With DFT (PBEsol), we obtain for FePtNi (space group Imm2) an E_f of -0.15 eV per atom.
Calculations on Ga3Te (space group #225) with DFT (LDA) yield an E_f of 0.11 eV per atom.
Calculations on CoZn3O4 (space group Pm) with DFT (r2SCAN) (remark: doubtful: it includes the strain energy of another functional's geometry) yield an E_f of -1.49 eV per atom.
With LAK, we obtain for Pb3HgSe4 (space group R-3m) (remark: doubtful: it includes the strain energy of another functional's geometry) an E_f of -0.47 eV per atom.
Calculations on TiZr2VN4 (space group P4mm) with DFT (LDA) (remark: doubtful: it includes the strain energy of another functional's geometry) yield an E_f of -2.13 eV per atom.
With DFT (LDA), we obtain for W3Nb (space group Pm-3m) an E_f of 0.52 eV per atom.
Calculations on CoPtSi4 (space group P4/mmm) with DFT (PBE) yield an E_f of -0.46 eV per atom.
Calculations on MoSiC2 (space group #186) with optB88-vdW (remark: doubtful: it includes the strain energy of another functional's geometry) yield an E_f of 0.22 eV per atom.